Au4In2Bi3 (space group C2/m) by r2SCAN+rVV10 → field gradient Vzz (In) 9.98 ×10²¹ V/m², field gradient's asymmetry (In) 0.31, quadrupole coupling size (In) 186 MHz, highest NQR line (In) 30.8 MHz